| crystal | symmetry | system | functional | theoretical band gap [eV] |
|---|---|---|---|---|
| ordered Ti2Zn0.5Cd0.5 | Pmmn | - | HSE06 | 0.0 |
| BaIrGeO6 | P312 | - | vdW-DF-C09 | 0.0 |
| Al3N2As | Cmc21 | +1.5% biaxial strain parallel to (001) | HSE06 | 2.6 |
| Ni8AuInSn2 | P3m1 | at 16 GPa | HSE06 | 0.0 |